DFT results

| crystal | space group | system | theory | remark | result |
|---|---|---|---|---|---|
| diamond cubic silicon | - | As–Zn complex (As_Si–Zn_Si), charge 0, spin 1/2, about Cs symmetry, nucleus: Si with 3 Si at 2.33 to 2.36 Å and 1 Zn at 2.41 Å, with the most spin, mean of 2 alike | PBEsol on HSE06 geometries | - | Voronoi atomic spin population ρ 0.110 electrons |
| amorphous multicomponent oxide with In, Ga and Zn cations in a mole ratio of 1:1:2 | - | H atom (neighbours Ga at 1.58 Å (which has 3 O), Zn at 2.09 Å (4 O); nearest O at 2.68 and 2.85 Å) at interstitial H (charge -1; as H on metal; nearest metals Ga at 1.6 Å, Zn at 2.1 Å, Zn at 3.0 Å, In at 3.2 Å and Zn at 3.3 Å) | DFT-r2SCAN | such values missed their lab check, which had only other elements; a learned potential made the glass; usually not the lowest form at this charge; includes a lasting rearrangement of the glass | NQCC C_Q for ²H 0.072 MHz; EFG asymmetry parameter η 0.13 |
| methylated amorphous SiO2 as a model for SiOCH, with 2.8 Si–CH3 nm⁻² and 1.4 OH nm⁻² | - | reaction O-H* + Si3H8 → O-SiH2(SiH3)* + SiH4, 1.45 nm² cell | r²SCAN+rVV10 | one patch of a glass that a learned potential made; the slab may have a lower form | length of the new Si-O bond in the product 1.65 Å |
| alpha-silicon nitride | P31c, no. 159 | Cd-on-Si substitution (Cd_Si), on the 6c site with 4 N neighbours at a mean 1.73 Å | DFT-r2SCAN | this charge state isn't settled | distance between Cd and its nearest neighbor N in the +1 charge state 2.05 Å; off-centre displacement of the Cd atom at charge +1 0.10 Å; distance between Cd and its nearest neighbor N in the -4 charge state 2.07 Å; off-centre displacement of the Cd atom at charge -4 0.10 Å |
| HfSiO4 | I41/amd | interstitial H next to interstitial H, charge -2, atom: Hf with 8 O at 2.10 to 2.33 Å, 2.9 Å from the defect | r²SCAN ΔSCF | such values missed their lab check, which had only other elements; the frozen core may make Hf's shifts 10 to 20% too large | Hf 4f binding energy shift with respect to the pristine bulk -0.95 eV; initial-state Hf 4f binding-energy shift with respect to the pristine crystal -0.91 eV; final-state contribution to the Hf 4f core-level shift relative to the perfect crystal -0.04 eV |
| otherwise H-covered Ge(001)-2×1 | - | reaction Cl* + H* → HCl(g) (recombinative desorption) at the two atoms of one dimer (Ge-Cl and Ge-H), 2.56 nm² cell | HSE06-D3(BJ)//r²SCAN+rVV10 with a ωB97M-V cluster correction | r2SCAN+rVV10 missed its lab check on barriers; a lower path may exist; no saddle was found | activation energy barrier (Ea) 2.16 eV |
| adsorbed layer of Ni atoms on Si-terminated NiSi2(111) | - | 1.15 nm² cell | rev-vdW-DF2 | the surface itself rearranges; lies above a mixture of thinner and denser layers in rev-vdW-DF2 | Φ at 7.8 adsorbates per nm² 4.92 eV; Δq_Bader per adsorbate (mean, negative for electron gain) at 7.8 nm⁻² -0.38 e; Φ at 10.4 adsorbates per nm² 4.96 eV; Δq_Bader per adsorbate (mean, negative for electron gain) at 10.4 nm⁻² -0.41 e |
| zincite (zinc(II) oxide) | - | Al–N complex (Al_Zn–N_O), charge 0, Cs symmetry, local vibrational mode: the highest of 9, shared by the defect's Al and N | PBEsol at r²SCAN's lattice | its lab check passed, but had no case like this | ω_harm 776 cm-1 |
| low-density amorphous structure of InGaZnO4 at 4.75 grams per cubic centimetre | - | Ga atom (bonded to 4 O; 3.77 Å from the defect) at an O vacancy holding one H (charge -1; as H on metal; the missing O was bonded to 2 In, 1 Ga and 1 Zn; nearest metals Ga at 1.7 Å, Zn at 2.6 Å, In at 2.6 Å, In at 3.0 Å and Zn at 3.4 Å) | DFT-r2SCAN | such values missed their lab check; a learned potential made the glass; it may ionize in a larger cell; metals trap two of the electrons, and in HSE06 such forms are almost never as stable as charge +1; includes a lasting rearrangement of the glass | nuclear quadrupole coupling constant C_Q of ⁷¹Ga -18.6 MHz; EFG asymmetry parameter η 0.62 |
| Cl-covered monoclinic HfO2(-111), 9.2 Cl atoms/nm² | - | reaction Hf* + 4 Cl* + Hdmae(g) → Hf vacancy + HfCl3(dmae)(g) + HCl(g) (dmae = 2-dimethylaminoethoxide) at a top Hf atom (originally bonded to 4 O and 3 Cl), 1.31 nm² cell | rev-vdW-DF2//r²SCAN+rVV10 | r2SCAN+rVV10 missed its lab check on which materials etch; includes the strain of a crowded layer; may include a rearrangement of the surface | overall reaction energy per removed atom 0.31 eV |
| ScCp3 adsorbed on bare Cu(111) | - | coverage 1.14 per nm², intact | rev-vdW-DF2 | partly dissociated, with a bond stretched by over 18% | shortest bond length between an C atom of the adsorbate and an Cu atom of the surface 2.29 Å |
| the gas-phase dissociative ionization e⁻ + SnH3(iPr) → SnH2(iPr)⁺ + H + 2 e⁻ | - | - | ωB97M-V//ωB97X-D3(BJ) | not checked against measurements | thermochemical threshold at 0 K 10.11 eV |
| amorphous multicomponent oxide with In, Ga and Zn cations in a mole ratio of 1:1:4 | - | H atom (of a hydroxyl; nearest O at 0.985 and 1.71 Å; its O has Zn at 1.98 Å (which has 4 O), In at 2.06 Å (5 O)) at interstitial H (charge +1; as a hydroxyl; nearest metals Zn at 2.3 Å, Ga at 2.5 Å, Zn at 2.5 Å, In at 2.6 Å and Zn at 2.9 Å) | HSE06 on r²SCAN geometries | such values missed their lab check, which had only other elements; a learned potential made the glass; includes a lasting rearrangement of the glass | NQCC C_Q for ²H 0.225 MHz; EFG asymmetry parameter η 0.07 |
| wurtzite BeO | P63mc | Co on Be's site | DD-RSH-CAM | a charge may not be stable; this method missed its lab check | lowest stable net charge -3 e |
| pair of neutral He and Sr atoms in vacuum | - | lowest electronic state found, spin-unrestricted | scalar-relativistic Hartree-Fock | unlike r2SCAN's | excess of α over β electrons at an interatomic distance of 0.125 Å 0.00; excess of α over β electrons at an interatomic distance of 0.4 Å 0.00; excess of α over β electrons at an interatomic distance of 0.45 Å 0.00; excess of α over β electrons at an interatomic distance of 0.5 Å 0.00 |
| iridium | Fm-3m, no. 225 | Au_Ir at the 60° 1/2⟨110⟩ dislocation, Burgers vector 1/2⟨110⟩, line along ⟨110⟩, glide plane (111), one defect per 8.1 Å of line | DFT-PBEsol | - | nearest-neighbor distance of Au at the dislocation core 2.67 Å; Loewdin partial charge of the gold atom at the dislocation core 0.48 e; distance from the dislocation core center to the most stable site 4.2 Å; ΔV/V (Voronoi) of its most favorable site in the clean core 8.2 % |